Computed values

[HISS] O vacancy with added H and F near the interface of nitrided SiO2 on the polar faces of 4H-SiC, 0.9 Å into the amorphous SiO2 from interface 1, the Si face, (0001), of 4H-SiC against nitrided SiO2 (remark: one site in one model; not checked against measurements): passivation reaction energy (negative if exothermic) exchanging atoms with H2 molecules and F2 molecules (Fermi level at mid-gap of 4H-SiC) = -5.62 eV, passivation reaction energy (negative if exothermic) from HF (Fermi level at mid-gap of 4H-SiC) = -2.58 eV